near-interface Sn_Ga in an a-HfO2/a-InGa3Zn2O8 stack, depth in a-InGa3Zn2O8 = 6.3 Å, relative to interface 1 | TASK (remark: one site in one model; shallow levels aren't counted) | stable charge q between the valence and conduction band edges of a-InGa3Zn2O8 1 e
H interstitial near the amorphous Al2O3/amorphous InGa3Zn2O8 interface, distance to interface 1 = 0.9 Å, in a-InGa3Zn2O8, CN(O) = 1 at q = +1, CN(Ga) = 1 and CN(Zn) = 1 at q = -1 | r2SCAN (remark: one site in one model; shallow levels aren't counted) | stable charge q between the valence and conduction band edges of a-InGa3Zn2O8 1 e